Experiment gives GeTe (R3m) a formation enthalpy of -33.5 kJ/mol, or -0.174 eV/atom. At the MACE-MPA-0 (machine-learned potential) level, GeTe (germanium telluride) in F-43m, No. 216 (remark: doubtful: it includes the strain energy of another functional's geometry) shows an E_f of 0.14 eV/atom.